Simulation summary

| Compound | Case | Theory | Remark | Result |
|---|---|---|---|---|
| P63mc 4H-SiC with 2.78% Ge occupancy of the Si sublattice (1.3×10²¹ cm⁻³) | periodic array of neutral dopants, site beside 4 C (hexagonal), at the undoped r2SCAN lattice, site symmetry 3m, no spin-orbit coupling | LAK on r2SCAN geometries | not checked against measurements; another form is close in energy, and other methods may prefer it | shift of the valence band edge on doping (aligned at the host's cores) 0.011 eV; spectral weight kept by the valence band edge 99 %; share of the valence band edge on Ge 1.3 %; shift of the conduction band edge on doping (aligned at the host's cores) 0.023 eV; spectral weight kept by the conduction band edge 99 %; share of the conduction band edge on Ge 1.5 % |
| hexagonal ZnO (P63mc) in which In substitutes for 1.39% of the Zn (dopant concentration 5.9×10²⁰ cm⁻³) | periodic array of neutral dopants, at the undoped r2SCAN lattice, no spin-orbit coupling | r2SCAN | not checked against measurements | shift of the valence band edge on doping (aligned at the host's cores) -0.014 eV; spectral weight kept by the valence band edge 98 %; share of the valence band edge on In 0.0 %; shift of the conduction band edge on doping (aligned at the host's cores) -0.084 eV; spectral weight kept by the conduction band edge 98 %; share of the conduction band edge on In 3.7 % |
| bulk Ge (Fd-3m) containing Si_Ge defects at a site fraction of 0.781% (3.4×10²⁰ cm⁻³) | periodic array of neutral dopants, at the undoped r2SCAN lattice, no spin-orbit coupling, conduction band edge taken at L | LAK on r2SCAN geometries | not checked against measurements | shift of the valence band edge on doping (aligned at the host's cores) -0.005 eV; spectral weight kept by the valence band edge 100 %; share of the valence band edge on Si 0.5 %; shift of the conduction band edge on doping (aligned at the host's cores) 0.001 eV; spectral weight kept by the conduction band edge 100 %; share of the conduction band edge on Si 0.4 % |
| bulk Si (Fd-3m) containing As_Si defects at a site fraction of 1.56% (7.7×10²⁰ cm⁻³) | periodic array of neutral dopants, at the undoped r2SCAN lattice, no spin-orbit coupling | HSE06 on r2SCAN geometries | not checked against measurements | shift of the valence band edge on doping (aligned at the host's cores) -0.048 eV; spectral weight kept by the valence band edge 99 %; share of the valence band edge on As 1.6 %; shift of the conduction band edge on doping (aligned at the host's cores) -0.076 eV; spectral weight kept by the conduction band edge 94 %; share of the conduction band edge on As 4.3 % |
| bulk Ge (Fd-3m) containing P_Ge defects at a site fraction of 0.781% (3.4×10²⁰ cm⁻³) | periodic array of neutral dopants, at the undoped r2SCAN lattice, no spin-orbit coupling, conduction band edge taken at L | TASK on r2SCAN geometries | not checked against measurements | shift of the valence band edge on doping (aligned at the host's cores) -0.035 eV; spectral weight kept by the valence band edge 99 %; share of the valence band edge on P 0.5 %; shift of the conduction band edge on doping (aligned at the host's cores) -0.066 eV; spectral weight kept by the conduction band edge 95 %; share of the conduction band edge on P 1.6 % |
| F-43m InAs host with magnesium incorporated at 3.7% of the indium lattice positions (6.6×10²⁰ cm⁻³) | periodic array of neutral dopants, at the undoped r2SCAN+rVV10 lattice, no spin-orbit coupling | TASK on r2SCAN geometries | not checked against measurements | shift of the valence band edge on doping (aligned at the host's cores) 0.031 eV; spectral weight kept by the valence band edge 99 %; share of the valence band edge on Mg 0.3 %; shift of the conduction band edge on doping (aligned at the host's cores) 0.117 eV; spectral weight kept by the conduction band edge 96 %; share of the conduction band edge on Mg 0.3 % |
| bulk Ge (Fd-3m) containing Sb_Ge defects at a site fraction of 0.463% (2.0×10²⁰ cm⁻³) | periodic array of neutral dopants, at the undoped r2SCAN lattice, no spin-orbit coupling, conduction band edge taken at L | TASK on r2SCAN geometries | not checked against measurements | shift of the valence band edge on doping (aligned at the host's cores) -0.018 eV; spectral weight kept by the valence band edge 100 %; share of the valence band edge on Sb 0.6 %; shift of the conduction band edge on doping (aligned at the host's cores) -0.024 eV; spectral weight kept by the conduction band edge 100 %; share of the conduction band edge on Sb 1.0 % |
| hexagonal GaN (P63mc) in which Te substitutes for 2.08% of the N (dopant concentration 9.2×10²⁰ cm⁻³) | periodic array of neutral dopants, at the undoped r2SCAN lattice, no spin-orbit coupling | TASK on r2SCAN geometries | not checked against measurements | shift of the valence band edge on doping (aligned at the host's cores) 0.092 eV; spectral weight kept by the valence band edge 81 %; share of the valence band edge on Te 11 %; shift of the conduction band edge on doping (aligned at the host's cores) -0.058 eV; spectral weight kept by the conduction band edge 94 %; share of the conduction band edge on Te 0.5 % |
| F-43m InP host with carbon incorporated at 3.12% of the phosphorus lattice positions (6.1×10²⁰ cm⁻³) | periodic array of neutral dopants, at the undoped r2SCAN+rVV10 lattice, no spin-orbit coupling | HSE06 on r2SCAN geometries | not checked against measurements | shift of the valence band edge on doping (aligned at the host's cores) 0.065 eV; spectral weight kept by the valence band edge 99 %; share of the valence band edge on C 2.6 %; shift of the conduction band edge on doping (aligned at the host's cores) -0.059 eV; spectral weight kept by the conduction band edge 97 %; share of the conduction band edge on C 2.4 % |
| β-Ga₂O₃ (C2/m) with substitutional Sn_Ga at a concentration of 3.2×10²¹ cm⁻³ (8.33% of Ga sites) | periodic array of neutral dopants, site beside 6 O, at the undoped r2SCAN lattice, site symmetry m, no spin-orbit coupling | HSE06 on r2SCAN geometries | not checked against measurements | shift of the valence band edge on doping (aligned at the host's cores) -0.129 eV; spectral weight kept by the valence band edge 95 %; share of the valence band edge on Sn 0.2 %; shift of the conduction band edge on doping (aligned at the host's cores) -0.552 eV; spectral weight kept by the conduction band edge 97 %; share of the conduction band edge on Sn 11 % |
| Si₃Ge (P-4m2) doped with tellurium to 7.5×10²⁰ cm⁻³ (2.08% of the silicon sites) | ordered alloy, periodic array of neutral dopants, site beside 2 Si and 2 Ge, at the undoped r2SCAN lattice, site symmetry mm2, no spin-orbit coupling | HSE06 on r2SCAN geometries | not checked against measurements; another form is close in energy, and other methods may prefer it | shift of the valence band edge on doping (aligned at the host's cores) -0.090 eV; spectral weight kept by the valence band edge 97 %; share of the valence band edge on Te 2.7 %; shift of the conduction band edge on doping (aligned at the host's cores) -0.132 eV; spectral weight kept by the conduction band edge 97 %; share of the conduction band edge on Te 4.1 % |
| ZnO (P63mc) with H on 2.78% of the O sites (1.2×10²¹ cm⁻³) | periodic array of neutral dopants, at the undoped r2SCAN lattice, site symmetry 3m, no spin-orbit coupling | LAK on r2SCAN geometries | not checked against measurements; another form is close in energy, and other methods may prefer it | shift of the valence band edge on doping (aligned at the host's cores) -0.032 eV; spectral weight kept by the valence band edge 88 %; share of the valence band edge on H 0.0 %; shift of the conduction band edge on doping (aligned at the host's cores) 0.178 eV; spectral weight kept by the conduction band edge 95 %; share of the conduction band edge on H 2.4 % |
| 2H-WSe₂ (space group P63/mmc) with Ta replacing 3.12% of the W atoms (5.0×10²⁰ cm⁻³) | bulk layered crystal, periodic array of neutral dopants, at the undoped r2SCAN+rVV10 lattice, no spin-orbit coupling | r2SCAN on r2SCAN+rVV10 geometries | not checked against measurements | shift of the valence band edge on doping (aligned at the host's cores) 0.056 eV; spectral weight kept by the valence band edge 97 %; share of the valence band edge on Ta 3.1 %; shift of the conduction band edge on doping (aligned at the host's cores) 0.026 eV; spectral weight kept by the conduction band edge 98 %; share of the conduction band edge on Ta 0.7 % |
| hexagonal ZnO (P63mc) in which Sb substitutes for 2.08% of the Zn (dopant concentration 8.8×10²⁰ cm⁻³) | periodic array of neutral dopants, at the undoped r2SCAN lattice, site symmetry 3m, no spin-orbit coupling | TASK on r2SCAN geometries | not checked against measurements; another form is close in energy, and other methods may prefer it | shift of the valence band edge on doping (aligned at the host's cores) 0.029 eV; spectral weight kept by the valence band edge 84 %; share of the valence band edge on Sb 0.0 %; shift of the conduction band edge on doping (aligned at the host's cores) 0.218 eV; spectral weight kept by the conduction band edge 82 %; share of the conduction band edge on Sb 5.6 % |
| Ge (Fd-3m) with Sb on 3.12% of the Ge sites (1.4×10²¹ cm⁻³) | periodic array of neutral dopants, at the undoped r2SCAN lattice, no spin-orbit coupling, conduction band edge taken at L | HSE06 on r2SCAN geometries | not checked against measurements | shift of the valence band edge on doping (aligned at the host's cores) -0.077 eV; spectral weight kept by the valence band edge 99 %; share of the valence band edge on Sb 4.6 %; shift of the conduction band edge on doping (aligned at the host's cores) -0.080 eV; spectral weight kept by the conduction band edge 99 %; share of the conduction band edge on Sb 4.3 % |
| R3m-phase InGaZnO₄ doped on the In site at Nb/(Nb + In) = 25 at.% (3.1×10²¹ Nb atoms/cm³) | crystal with Ga and Zn in separate layers, periodic array of neutral dopants, at the undoped r2SCAN lattice, site symmetry 3m, no spin-orbit coupling | r2SCAN | not checked against measurements; another form is close in energy, and other methods may prefer it; dopant states pin the Fermi level, so the carrier count is an estimate | shift of the valence band edge on doping (aligned at the host's cores) 0.015 eV; spectral weight kept by the valence band edge 98 %; share of the valence band edge on Nb 0.1 %; spin splitting of the valence band edge (minority minus majority) 0.004 eV; shift of the conduction band edge on doping (aligned at the host's cores) 0.172 eV; spectral weight kept by the conduction band edge 88 % |